orthorhombic MnPtO4 [No. 65] by r2SCAN+U (remark: has imaginary modes; without LO-TO splitting) -> highest zone-center phonon frequency 730 cm⁻¹
orthorhombic Sr2Cu2O5 [No. 55] by r²SCAN (remark: without LO-TO splitting) -> highest zone-center phonon frequency 575 cm⁻¹
monoclinic Y2NiMnO6 [No. 12] by r2SCAN+U (remark: has imaginary modes; without LO-TO splitting) -> highest zone-center phonon frequency 685 cm⁻¹
monoclinic SrPd2F6 [No. 12] by r2SCAN+rVV10 (remark: has imaginary modes; without LO-TO splitting) -> highest zone-center phonon frequency 542 cm⁻¹
CaC2O2N2 [R3c] by r²SCAN (remark: without LO-TO splitting) -> highest zone-center phonon frequency 1590 cm⁻¹
monoclinic Ag4AlF7 [No. 12] by r²SCAN (remark: has imaginary modes; without LO-TO splitting) -> highest zone-center phonon frequency 647 cm⁻¹
monoclinic Sr4O3F2 [No. 12] by r²SCAN (remark: without LO-TO splitting) -> highest zone-center phonon frequency 413 cm⁻¹
K2P3 [Fmmm] by r2SCAN+rVV10 (remark: without LO-TO splitting) -> highest zone-center phonon frequency 519 cm⁻¹
tetragonal LaYCu2O2Te2 [No. 99] by r²SCAN (remark: without LO-TO splitting) -> highest zone-center phonon frequency 443 cm⁻¹
La4FeGa3O12 [P-1] by r2SCAN+U (remark: without LO-TO splitting) -> highest zone-center phonon frequency 711 cm⁻¹
monoclinic YScGe2O7 [No. 5] by r²SCAN (remark: without LO-TO splitting) -> highest zone-center phonon frequency 913 cm⁻¹
tetragonal Ra2ScO3F [No. 107] by r²SCAN (remark: without LO-TO splitting) -> highest zone-center phonon frequency 494 cm⁻¹